DFT results

Sc6RhPd5 (Cmmm) | DFT-r2SCAN | electrons per atom (filled shells, Sc 3d) 1.7 | band centre from the Fermi level (filled shells, Sc 3d) -2.52 eV | electrons per atom (filled shells, Rh 4d) 8.5 | band centre from the Fermi level (filled shells, Rh 4d) -2.80 eV | electrons per atom (filled shells, Pd 4d) 9.3 | band centre from the Fermi level (filled shells, Pd 4d) -3.74 eV
KPbMnBr5 (C2/c) | r²SCAN+U+rVV10 | electrons per atom (filled shells, K 3p) 6.0 | band centre from the valence band top (filled shells, K 3p) -12.58 eV | electrons per atom (filled shells, Pb 6s) 2.0 | band centre from the valence band top (filled shells, Pb 6s) -6.42 eV | electrons per atom (filled shells, Pb 6p) 1.4 | electrons per atom (filled shells, Mn 3d) 5.2
NaAlGe2O6 (C2/c) | DFT-r2SCAN | electrons per atom (filled shells, O 2p) 5.1 | band centre from the valence band top (filled shells, O 2p) -1.94 eV
Ba2Mg6Si3 (P-62m) | DFT-r2SCAN | electrons per atom (filled shells, Ba 5p) 6.0 | band centre from the Fermi level (filled shells, Ba 5p) -13.66 eV | electrons per atom (filled shells, Si 3p) 4.3 | band centre from the Fermi level (filled shells, Si 3p) -1.87 eV
YScRh (P2_1/m) | DFT-r2SCAN | electrons per atom (filled shells, Y 4d) 2.0 | band centre from the Fermi level (filled shells, Y 4d) -1.79 eV | electrons per atom (filled shells, Sc 3d) 1.8 | band centre from the Fermi level (filled shells, Sc 3d) -1.98 eV | electrons per atom (filled shells, Rh 4d) 8.4 | band centre from the Fermi level (filled shells, Rh 4d) -2.68 eV
C7H6Cl4N2O2 (Cc) | r²SCAN+rVV10 | electrons per atom (filled shells, C 2p) 2.4 | band centre from the valence band top (filled shells, C 2p) -5.78 eV | electrons per atom (filled shells, H 1s) 0.6 | band centre from the valence band top (filled shells, H 1s) -7.00 eV | electrons per atom (filled shells, O 2p) 4.7 | band centre from the valence band top (filled shells, O 2p) -3.42 eV
Ba6RhAu2S (R3) | DFT-r2SCAN | electrons per atom (filled shells, S 3p) 5.5 | band centre from the Fermi level (filled shells, S 3p) -3.29 eV
K2CaZr3O8 (R3m) | DFT-r2SCAN | electrons per atom (filled shells, K 3p) 6.0 | band centre from the valence band top (filled shells, K 3p) -11.60 eV | electrons per atom (filled shells, Zr 4d) 1.8 | band centre from the valence band top (filled shells, Zr 4d) -2.42 eV | electrons per atom (filled shells, O 2p) 5.0 | band centre from the valence band top (filled shells, O 2p) -1.41 eV
La2NiPt3Ga4 (P-4m2) | DFT-r2SCAN | electrons per atom (filled shells, Pt 5d) 8.9 | band centre from the Fermi level (filled shells, Pt 5d) -3.66 eV | electrons per atom (filled shells, Ga 4s) 1.2 | band centre from the Fermi level (filled shells, Ga 4s) -6.76 eV | electrons per atom (filled shells, Ga 4p) 2.1 | band centre from the Fermi level (filled shells, Ga 4p) -3.11 eV
TlCr(SO4)2 (P-3) | r²SCAN+U | electrons per atom (filled shells, Tl 6s) 2.0 | band centre from the valence band top (filled shells, Tl 6s) -2.12 eV | electrons per atom (filled shells, Tl 6p) 0.4 | band centre from the valence band top (filled shells, Tl 6p) -3.84 eV | electrons per atom (filled shells, Cr 3d) 4.0 | band centre from the valence band top (filled shells, Cr 3d) -2.31 eV
CsZnNpTe3 (Cmcm) | r²SCAN+rVV10 | electrons per atom (filled shells, Cs 5p) 6.0 | band centre from the valence band top (filled shells, Cs 5p) -9.25 eV | electrons per atom (filled shells, Zn 3d) 10 | band centre from the valence band top (filled shells, Zn 3d) -7.69 eV | electrons per atom (filled shells, Np 6d) 2.1 | electrons per atom (filled shells, Np 5f) 4.2
K2Ta4O11 (R-3c) | DFT-r2SCAN | electrons per atom (filled shells, K 3p) 6.0 | band centre from the valence band top (filled shells, K 3p) -10.88 eV | electrons per atom (filled shells, Ta 5d) 2.3 | band centre from the valence band top (filled shells, Ta 5d) -3.60 eV | electrons per atom (filled shells, O 2p) 4.9 | band centre from the valence band top (filled shells, O 2p) -2.22 eV